tetragonal Hf2SnSiO8 [I-4m2] was studied in LDA, where its V/N equals 11.6 A^3/atom. Y3Fe2 [P63/m] was studied in GGA-PBE, where its net spin moment equals 0.10 μB per atom. Within LDA, a (001) slab of WSi2 (thickness: approx. 8 Å) is found to have a computed E_gap of 0.00 eV. Within r²SCAN, Hg substituting for In in hcp In [P63/mmc] (1 in 36) is found to have a lattice parameter along the a axis of 3.325 Å, a unit-cell parameter c of 5.510 Å, an avg. dopant–NN distance (12 neighbors) of 3.328 Å and a relative change in volume per atom of -0.166 %. Within optB88-vdW, a neutral Zr-on-Hf antisite in HfZrC2 [R-3m] (under +1% of biaxial strain in the (0001) plane ({111} on the underlying cubic axes), 32-atom cell) is found to have a DOS within ~0.4 eV of E_F of 0.154 states/eV per atom. A neutral Be vacancy in alpha-BeSO4 (pure-element reservoirs, 30-atom supercell) was studied in PBEsol+D3 (remark: doubtful: it includes the strain energy of another functional's geometry), where its formation enthalpy equals 8.66 eV. Within r²SCAN, monoclinic H4MnO2BrCl [Cm] (remark: not the ground state; doubtful) is found to have a hole effective mass (harmonic mean over directions) of 1.673 m_e. Within GGA-PBEsol, a 2D sheet of monoclinic HfS3 [P2_1/m] (layer count 2) is found to have an ionization energy of 5.86 eV. Within GGA-PBE, a neutral Cu vacancy in infinite-layer CaCuO2 (supercell of 32 atoms) is found to have a DOS within ~0.4 eV of E_F of 0.222 states/eV per atom. Within GGA-PBE, MgIn [P4/mmm] is found to have a DOS within ~0.2 eV of E_F of 0.392 states/eV per atom and a ⟨v_F⟩ of 12.98 10⁵ m/s. A neutral O vacancy in CdHfO3 [R3c] (70-atom cell) was studied in PBE0, where its computed widest DOS gap near the Fermi level E_F equals 3.030 eV and its computed HOMO-LUMO gap equals 3.030 eV. the (010) orthorhombic TiGeO4 surface [Cmmm] (6.4 Å thin film) was studied in r²SCAN, where its ⟨d_NN⟩ equals 1.844 Å, its distance between the top and bottom atomic planes of the slab equals 5.939 Å and its shortest interatomic distance d_min equals 1.787 Å. the (010) monoclinic InGaAl2N4 surface [Cm] (4.9 Å thin film) was studied in LDA, where its electron affinity (EA) equals 4.58 eV. Within GGA-PBE, the (010) surface of VGeO4 [Cmmm] (9.7 Å film) is found to have a computed E_gap of 0.00 eV. Within PW91, the (110) surface of rutile TiO2 [P42/mnm] (6.5 Å film) is found to have an electron affinity (EA) of 5.08 eV. Experiment gives TiO2 (rutile, P42/mnm) an electron affinity of 3.9 eV (approximate). Within HSE06@PBE, monoclinic HfZrS4 [C2/m] is found to have a computed E_gap of 1.88 eV.